r²SCAN+rVV10 gives an O vacancy near the monoclinic-ZrO₂(001)/amorphous-SiO₂ interface (0.2 Å into the monoclinic ZrO2 from interface 1, total charge 0, reaction: the O vacancy + H2 → 2 H on its cations) (remark: one path at one site in one model; not checked against measurements) an energy of the initial state relative to the neutral site alone and H2 in the gas of -0.12 eV, an energy of the transition state relative to the neutral site alone and H2 in the gas of 0.51 eV and an energy of the final state relative to the neutral site alone and H2 in the gas of -1.07 eV.